{"formula": "amorphous 1:1:2 indium-gallium-zinc oxide", "case": "O atom (bonded to 2 In and 2 Zn; 2.55 Å from the defect) at interstitial H (charge -1; as a hydroxyl; nearest metals Zn at 2.3 Å, Zn at 2.5 Å, Zn at 2.6 Å, In at 2.9 Å and Zn at 2.9 Å)", "xc": "r2SCAN", "remark": "not checked against measurements; a learned potential made the glass; it may ionize in a larger cell; metals trap two of the electrons, and in HSE06 such forms are almost never as stable as charge +1; includes a lasting rearrangement of the glass; without the cell's charged background, about 0.2 eV higher per unit of positive charge; with the core hole its sign may differ", "initial-state O 1s core-level binding energy shift relative to the O average in the defect-free film [eV]": -0.18, "initial-state O 1s core-level shift (CLS) from the same atom's binding energy in the pristine structure [eV]": 0.14}
{"formula": "a-InGaZnO4 (cooling rate 270 K/ps)", "case": "O atom (bonded to 1 In and 2 Ga; 3.45 Å from the defect) at an O vacancy (charge 0; the missing O was bonded to 1 In, 1 Ga and 2 Zn; nearest metals Ga at 1.7 Å, In at 1.8 Å, Zn at 2.5 Å, Zn at 2.6 Å and Ga at 3.4 Å)", "xc": "r2SCAN", "remark": "not checked against measurements; a learned potential made the glass; with the core hole its sign may differ", "initial-state O 1s core-level binding energy shift relative to the O average in the defect-free film [eV]": 0.08, "initial-state O 1s core-level shift (CLS) from the same atom's binding energy in the pristine structure [eV]": -0.21}
{"formula": "amorphous 3:1:2 indium-gallium-zinc oxide", "case": "O atom (bonded to 3 In and 1 Zn; 3.33 Å from the defect) at interstitial H (charge -1; as a hydroxyl; nearest metals In at 2.6 Å, In at 2.6 Å, Ga at 2.7 Å, Zn at 2.8 Å and In at 3.1 Å)", "xc": "r2SCAN", "remark": "not checked against measurements; a learned potential made the glass; it may ionize in a larger cell; metals trap two of the electrons, and in HSE06 such forms are almost never as stable as charge +1; without the cell's charged background, about 0.2 eV higher per unit of positive charge; with the core hole its sign may differ", "initial-state O 1s core-level binding energy shift relative to the O average in the defect-free film [eV]": 0.41, "initial-state O 1s core-level shift (CLS) from the same atom's binding energy in the pristine structure [eV]": 0.18}
{"formula": "amorphous 1:3:2 indium-gallium-zinc oxide", "case": "O atom (bonded to 1 In, 2 Ga and 1 Zn; 3.59 Å from the defect) at an O vacancy (charge 0; the missing O was bonded to 1 In, 1 Ga and 1 Zn; nearest metals Zn at 1.7 Å, In at 2.0 Å, Ga at 2.6 Å, Zn at 3.2 Å and Ga at 3.6 Å)", "xc": "r2SCAN", "remark": "not checked against measurements; a learned potential made the glass; with the core hole its sign may differ", "initial-state O 1s core-level binding energy shift relative to the O average in the defect-free film [eV]": 0.15, "initial-state O 1s core-level shift (CLS) from the same atom's binding energy in the pristine structure [eV]": 0.10}
{"formula": "amorphous In-Ga-Zn oxide (In:Ga:Zn = 2:1:3)", "case": "O atom (bonded to 1 In and 2 Zn; 3.02 Å from the defect) at interstitial H (charge -1; as H on metal; nearest metals Zn at 1.7 Å, In at 2.0 Å, Zn at 3.0 Å, In at 3.0 Å and Zn at 3.5 Å)", "xc": "r2SCAN", "remark": "not checked against measurements; a learned potential made the glass; usually not the lowest form at this charge; without the cell's charged background, about 0.2 eV higher per unit of positive charge; with the core hole its sign may differ", "initial-state O 1s core-level binding energy shift relative to the O average in the defect-free film [eV]": -0.91, "initial-state O 1s core-level shift (CLS) from the same atom's binding energy in the pristine structure [eV]": -0.07}
{"formula": "amorphous 1:1:4 indium-gallium-zinc oxide", "case": "O atom (neighbours Ga at 1.85 Å (which has 4 O), Zn at 1.96 Å (3 O), Zn at 1.99 Å (3 O), Zn at 1.99 Å (4 O); 2.73 Å from the defect) at an O vacancy holding one H (charge +1; as H on metal; the missing O was bonded to 1 Ga and 3 Zn; nearest metals Ga at 1.7 Å, Zn at 1.9 Å, Zn at 2.5 Å, Zn at 2.6 Å and Zn at 3.2 Å)", "xc": "r2SCAN", "remark": "not checked against measurements; a learned potential made the glass; includes a lasting rearrangement of the glass; without the cell's charged background, about 0.2 eV higher per unit of positive charge; with the core hole its sign may differ", "initial-state O 1s core-level binding energy shift relative to the O average in the defect-free film [eV]": 0.18, "initial-state O 1s core-level shift (CLS) from the same atom's binding energy in the pristine structure [eV]": 0.61}
{"formula": "amorphous 2:2:1 indium-gallium-zinc oxide", "case": "O atom (neighbours Ga at 1.84 Å (which has 4 O), Ga at 1.87 Å (4 O), Ga at 1.88 Å (4 O); 2.75 Å from the defect) at interstitial H (charge -1; as H on metal; nearest metals Ga at 1.8 Å, Zn at 1.9 Å, In at 2.0 Å, Ga at 3.3 Å and Zn at 3.7 Å)", "xc": "r2SCAN", "remark": "not checked against measurements; a learned potential made the glass; usually not the lowest form at this charge; without the cell's charged background, about 0.2 eV higher per unit of positive charge; with the core hole its sign may differ", "initial-state O 1s core-level binding energy shift relative to the O average in the defect-free film [eV]": 0.52, "initial-state O 1s core-level shift (CLS) from the same atom's binding energy in the pristine structure [eV]": -0.37}
{"formula": "amorphous Ga-Zn oxide (Ga:Zn = 1:2)", "case": "O atom (bonded to 1 Ga and 2 Zn; 3.36 Å from the defect) at an O vacancy holding one H (charge -1; as H on metal; the missing O was bonded to 4 Zn; nearest metals Zn at 1.6 Å, Zn at 1.8 Å, Zn at 1.9 Å, Zn at 2.1 Å and Zn at 2.9 Å)", "xc": "r2SCAN", "remark": "not checked against measurements; a learned potential made the glass; it may ionize in a larger cell; metals trap two of the electrons, and in HSE06 such forms are almost never as stable as charge +1; without the cell's charged background, about 0.2 eV higher per unit of positive charge; with the core hole its sign may differ", "initial-state O 1s core-level binding energy shift relative to the O average in the defect-free film [eV]": -0.29, "initial-state O 1s core-level shift (CLS) from the same atom's binding energy in the pristine structure [eV]": 0.20}
{"formula": "amorphous 1:3:6 indium-gallium-zinc oxide", "case": "O atom (bonded to 1 Ga and 3 Zn; 3.04 Å from the defect) at an O vacancy holding one H (charge +1; as H on metal; the missing O was bonded to 2 Ga and 2 Zn; nearest metals Ga at 1.9 Å, Zn at 2.1 Å, Zn at 2.5 Å, Ga at 3.0 Å and Zn at 3.1 Å)", "xc": "r2SCAN", "remark": "not checked against measurements; a learned potential made the glass; without the cell's charged background, about 0.2 eV higher per unit of positive charge; with the core hole its sign may differ", "initial-state O 1s core-level binding energy shift relative to the O average in the defect-free film [eV]": -0.04, "initial-state O 1s core-level shift (CLS) from the same atom's binding energy in the pristine structure [eV]": -0.22}
{"formula": "amorphous 1:4:1 indium-gallium-zinc oxide", "case": "O atom (bonded to 2 Ga and 1 Zn; 3.04 Å from the defect) at an O vacancy holding two H (charge 0; as two H on metals; the missing O was bonded to 3 Ga; nearest metals Ga at 1.8 Å, Ga at 2.0 Å, Ga at 2.4 Å, Ga at 2.8 Å and Zn at 3.2 Å)", "xc": "r2SCAN", "remark": "not checked against measurements; a learned potential made the glass; with the core hole its sign may differ", "initial-state O 1s core-level binding energy shift relative to the O average in the defect-free film [eV]": -0.39, "initial-state O 1s core-level shift (CLS) from the same atom's binding energy in the pristine structure [eV]": 0.06}
{"formula": "a-In2O3", "case": "O atom (bonded to 3 In; 3.98 Å from the defect) at interstitial H (charge -1; as a hydroxyl; nearest metals In at 2.7 Å, In at 2.8 Å, In at 2.9 Å, In at 3.0 Å and In at 3.1 Å)", "xc": "r2SCAN", "remark": "not checked against measurements; a learned potential made the glass; it may ionize in a larger cell; metals trap two of the electrons, and in HSE06 such forms are almost never as stable as charge +1; without the cell's charged background, about 0.2 eV higher per unit of positive charge; with the core hole its sign may differ", "initial-state O 1s core-level binding energy shift relative to the O average in the defect-free film [eV]": 0.05, "initial-state O 1s core-level shift (CLS) from the same atom's binding energy in the pristine structure [eV]": -0.09}
{"formula": "a-Ga-Zn-O (cation ratio Ga:Zn = 1:1)", "case": "O atom (bonded to 4 Zn; 3.54 Å from the defect) at an O vacancy (charge +2; the missing O was bonded to 1 Ga and 2 Zn; nearest metals Ga at 1.8 Å, Zn at 2.1 Å, Zn at 2.2 Å, Ga at 3.2 Å and Zn at 3.5 Å)", "xc": "r2SCAN", "remark": "not checked against measurements; a learned potential made the glass; without the cell's charged background, about 0.2 eV higher per unit of positive charge; with the core hole its sign may differ", "initial-state O 1s core-level binding energy shift relative to the O average in the defect-free film [eV]": 0.17, "initial-state O 1s core-level shift (CLS) from the same atom's binding energy in the pristine structure [eV]": 0.05}
{"formula": "amorphous 4:2:3 indium-gallium-zinc oxide", "case": "O atom (bonded to 1 Ga and 3 Zn; to 1 Ga and 2 Zn without the defect; 3.17 Å from the defect) at an O vacancy (charge 0; the missing O was bonded to 1 In, 1 Ga and 1 Zn; nearest metals Ga at 1.6 Å, Zn at 1.7 Å, In at 2.3 Å, In at 3.0 Å and Zn at 3.1 Å)", "xc": "r2SCAN", "remark": "not checked against measurements; a learned potential made the glass; with the core hole its sign may differ", "initial-state O 1s core-level binding energy shift relative to the O average in the defect-free film [eV]": -0.27, "initial-state O 1s core-level shift (CLS) from the same atom's binding energy in the pristine structure [eV]": -0.14}
{"formula": "amorphous In-Ga-Zn oxide (In:Ga:Zn = 1:2:1)", "case": "O atom (bonded to 1 In and 2 Ga; 3.84 Å from the defect) at interstitial H (charge -1; as a hydroxyl; nearest metals Ga at 2.4 Å, In at 2.5 Å, Ga at 3.0 Å, In at 3.3 Å and Ga at 3.3 Å)", "xc": "r2SCAN", "remark": "not checked against measurements; a learned potential made the glass; metals trap two of the electrons, and in HSE06 such forms are almost never as stable as charge +1; includes a lasting rearrangement of the glass; without the cell's charged background, about 0.2 eV higher per unit of positive charge; with the core hole its sign may differ", "initial-state O 1s core-level binding energy shift relative to the O average in the defect-free film [eV]": 0.33, "initial-state O 1s core-level shift (CLS) from the same atom's binding energy in the pristine structure [eV]": 0.05}
{"formula": "amorphous In-Ga-Zn oxide (In:Ga:Zn = 2:3:1)", "case": "O atom (bonded to 2 Ga and 2 Zn; 3.43 Å from the defect) at interstitial H (charge -1; as H on metal; nearest metals Ga at 1.6 Å, Zn at 1.7 Å, Ga at 2.5 Å, Ga at 3.0 Å and In at 3.0 Å)", "xc": "r2SCAN", "remark": "not checked against measurements; a learned potential made the glass; usually not the lowest form at this charge; includes a lasting rearrangement of the glass; without the cell's charged background, about 0.2 eV higher per unit of positive charge; with the core hole its sign may differ", "initial-state O 1s core-level binding energy shift relative to the O average in the defect-free film [eV]": 0.24, "initial-state O 1s core-level shift (CLS) from the same atom's binding energy in the pristine structure [eV]": 0.15}
{"formula": "amorphous 2:1:2 indium-gallium-zinc oxide", "case": "O atom (bonded to 2 In, 1 Ga and 1 Zn; 3.92 Å from the defect) at interstitial H (charge -1; as a hydroxyl; nearest metals Zn at 2.3 Å, In at 2.5 Å, Zn at 2.5 Å, In at 2.6 Å and Ga at 2.7 Å)", "xc": "r2SCAN", "remark": "not checked against measurements; a learned potential made the glass; it may ionize in a larger cell; metals trap two of the electrons, and in HSE06 such forms are almost never as stable as charge +1; includes a lasting rearrangement of the glass; without the cell's charged background, about 0.2 eV higher per unit of positive charge; with the core hole its sign may differ", "initial-state O 1s core-level binding energy shift relative to the O average in the defect-free film [eV]": -0.18, "initial-state O 1s core-level shift (CLS) from the same atom's binding energy in the pristine structure [eV]": -0.11}
{"formula": "a-Ga2O3", "case": "O atom (bonded to 3 Ga; 3.08 Å from the defect) at an O vacancy (charge 0; the missing O was bonded to 3 Ga; nearest metals Ga at 1.3 Å, Ga at 1.7 Å, Ga at 2.4 Å, Ga at 3.3 Å and Ga at 3.7 Å)", "xc": "r2SCAN", "remark": "not checked against measurements; a learned potential made the glass; with the core hole its sign may differ", "initial-state O 1s core-level binding energy shift relative to the O average in the defect-free film [eV]": 0.16, "initial-state O 1s core-level shift (CLS) from the same atom's binding energy in the pristine structure [eV]": -0.07}
{"formula": "amorphous In-Ga-Zn oxide (In:Ga:Zn = 5:1:3)", "case": "O atom (bonded to 4 In; 2.81 Å from the defect) at interstitial H (charge -1; as H on metal; nearest metals In at 2.0 Å, In at 2.1 Å, In at 2.3 Å, Zn at 2.8 Å and Ga at 3.4 Å)", "xc": "r2SCAN", "remark": "not checked against measurements; a learned potential made the glass; usually not the lowest form at this charge; without the cell's charged background, about 0.2 eV higher per unit of positive charge; with the core hole its sign may differ", "initial-state O 1s core-level binding energy shift relative to the O average in the defect-free film [eV]": 0.45, "initial-state O 1s core-level shift (CLS) from the same atom's binding energy in the pristine structure [eV]": 0.25}
{"formula": "a-Ga-Zn-O (cation ratio Ga:Zn = 2:1)", "case": "O atom (bonded to 1 Ga and 3 Zn; 3.97 Å from the defect) at interstitial H (charge -1; as a hydroxyl; nearest metals Zn at 2.4 Å, Zn at 2.5 Å, Zn at 2.6 Å, Zn at 2.8 Å and Ga at 2.8 Å)", "xc": "r2SCAN", "remark": "not checked against measurements; a learned potential made the glass; metals trap two of the electrons, and in HSE06 such forms are almost never as stable as charge +1; includes a lasting rearrangement of the glass; without the cell's charged background, about 0.2 eV higher per unit of positive charge; with the core hole its sign may differ", "initial-state O 1s core-level binding energy shift relative to the O average in the defect-free film [eV]": -0.86, "initial-state O 1s core-level shift (CLS) from the same atom's binding energy in the pristine structure [eV]": -0.13}
{"formula": "amorphous 4:1:1 indium-gallium-zinc oxide", "case": "O atom (bonded to 2 In and 2 Zn; 1.69 Å from the defect) at interstitial H (charge -1; as a hydroxyl; nearest metals In at 2.3 Å, Zn at 2.4 Å, In at 2.5 Å, Zn at 2.5 Å and In at 2.7 Å)", "xc": "r2SCAN", "remark": "not checked against measurements; a learned potential made the glass; it may ionize in a larger cell; metals trap two of the electrons, and in HSE06 such forms are almost never as stable as charge +1; without the cell's charged background, about 0.2 eV higher per unit of positive charge; with the core hole its sign may differ", "initial-state O 1s core-level binding energy shift relative to the O average in the defect-free film [eV]": -0.13, "initial-state O 1s core-level shift (CLS) from the same atom's binding energy in the pristine structure [eV]": 0.31}
{"formula": "amorphous In-Ga-Zn oxide (In:Ga:Zn = 3:1:1)", "case": "O atom (bonded to 3 In and 1 Ga; to 2 In and 1 Ga without the defect; 2.85 Å from the defect) at an O vacancy (charge 0; the missing O was bonded to 3 In and 1 Ga; nearest metals In at 2.1 Å, In at 2.1 Å, Ga at 2.2 Å, In at 2.4 Å and In at 2.6 Å)", "xc": "r2SCAN", "remark": "not checked against measurements; a learned potential made the glass; it may ionize in a larger cell; with the core hole its sign may differ", "initial-state O 1s core-level binding energy shift relative to the O average in the defect-free film [eV]": 0.66, "initial-state O 1s core-level shift (CLS) from the same atom's binding energy in the pristine structure [eV]": 0.46}
{"formula": "a-In-Zn-O (cation ratio In:Zn = 5:1)", "case": "O atom (bonded to 4 In; 3.97 Å from the defect) (the lower in shift of 2 such) at an O vacancy (charge +2; the missing O was bonded to 4 In; nearest metals In at 2.1 Å, In at 2.2 Å, In at 2.3 Å, In at 2.3 Å and In at 3.4 Å)", "xc": "r2SCAN", "remark": "not checked against measurements; a learned potential made the glass; includes a lasting rearrangement of the glass; without the cell's charged background, about 0.2 eV higher per unit of positive charge; with the core hole its sign may differ", "initial-state O 1s core-level binding energy shift relative to the O average in the defect-free film [eV]": 0.39, "initial-state O 1s core-level shift (CLS) from the same atom's binding energy in the pristine structure [eV]": -0.05}
{"formula": "a-In-Zn-O (cation ratio In:Zn = 1:3)", "case": "O atom (bonded to 1 In and 3 Zn; 2.95 Å from the defect) at an O vacancy holding one H (charge +1; as H on metal; the missing O was bonded to 1 In and 3 Zn; nearest metals In at 1.9 Å, Zn at 2.0 Å, Zn at 2.0 Å, Zn at 2.3 Å and Zn at 3.4 Å)", "xc": "r2SCAN", "remark": "not checked against measurements; a learned potential made the glass; includes a lasting rearrangement of the glass; without the cell's charged background, about 0.2 eV higher per unit of positive charge; with the core hole its sign may differ", "initial-state O 1s core-level binding energy shift relative to the O average in the defect-free film [eV]": 0.15, "initial-state O 1s core-level shift (CLS) from the same atom's binding energy in the pristine structure [eV]": 0.03}
{"formula": "amorphous 10:1:1 indium-gallium-zinc oxide", "case": "O atom (bonded to 4 In; 3.49 Å from the defect) at interstitial H (charge +1; as a hydroxyl; nearest metals Zn at 2.4 Å, In at 2.6 Å, Ga at 2.6 Å, In at 2.7 Å and In at 2.8 Å)", "xc": "r2SCAN", "remark": "not checked against measurements; a learned potential made the glass; without the cell's charged background, about 0.2 eV higher per unit of positive charge; with the core hole its sign may differ", "initial-state O 1s core-level binding energy shift relative to the O average in the defect-free film [eV]": 0.64, "initial-state O 1s core-level shift (CLS) from the same atom's binding energy in the pristine structure [eV]": 0.16}
{"formula": "a-In-Ga-O (cation ratio In:Ga = 1:2)", "case": "O atom (bonded to 1 In and 2 Ga; 3.16 Å from the defect) at an O vacancy (charge 0; the missing O was bonded to 2 In and 1 Ga; nearest metals Ga at 1.6 Å, In at 1.9 Å, In at 2.4 Å, Ga at 3.0 Å and Ga at 3.4 Å)", "xc": "r2SCAN", "remark": "not checked against measurements; a learned potential made the glass; with the core hole its sign may differ", "initial-state O 1s core-level binding energy shift relative to the O average in the defect-free film [eV]": -0.31, "initial-state O 1s core-level shift (CLS) from the same atom's binding energy in the pristine structure [eV]": 0.08}
{"formula": "a-In-Ga-O (cation ratio In:Ga = 3:1)", "case": "O atom (bonded to 2 In and 1 Ga; 4.00 Å from the defect) at an O vacancy (charge 0; the missing O was bonded to 3 In and 1 Ga; nearest metals Ga at 1.5 Å, In at 1.8 Å, In at 2.4 Å, In at 3.3 Å and Ga at 3.3 Å)", "xc": "r2SCAN", "remark": "not checked against measurements; a learned potential made the glass; with the core hole its sign may differ", "initial-state O 1s core-level binding energy shift relative to the O average in the defect-free film [eV]": -0.36, "initial-state O 1s core-level shift (CLS) from the same atom's binding energy in the pristine structure [eV]": -0.05}
{"formula": "amorphous 2:1:1 indium-gallium-zinc oxide", "case": "O atom (bonded to 1 In and 2 Ga; 3.35 Å from the defect) at an O vacancy (charge +2; the missing O was bonded to 1 In, 1 Ga and 2 Zn; nearest metals Zn at 1.9 Å, Ga at 2.0 Å, In at 2.0 Å, Zn at 2.7 Å and Zn at 3.7 Å)", "xc": "r2SCAN", "remark": "not checked against measurements; a learned potential made the glass; includes a lasting rearrangement of the glass; without the cell's charged background, about 0.2 eV higher per unit of positive charge; with the core hole its sign may differ", "initial-state O 1s core-level binding energy shift relative to the O average in the defect-free film [eV]": 0.17, "initial-state O 1s core-level shift (CLS) from the same atom's binding energy in the pristine structure [eV]": -0.06}
{"formula": "a-In-Zn-O (cation ratio In:Zn = 1:2)", "case": "O atom (bonded to 1 In and 3 Zn; 3.88 Å from the defect) at an O vacancy holding one H (charge +1; as H on metal; the missing O was bonded to 4 In; nearest metals In at 1.9 Å, In at 2.2 Å, In at 2.5 Å, Zn at 2.9 Å and In at 2.9 Å)", "xc": "r2SCAN", "remark": "not checked against measurements; a learned potential made the glass; without the cell's charged background, about 0.2 eV higher per unit of positive charge; with the core hole its sign may differ", "initial-state O 1s core-level binding energy shift relative to the O average in the defect-free film [eV]": 0.23, "initial-state O 1s core-level shift (CLS) from the same atom's binding energy in the pristine structure [eV]": 0.07}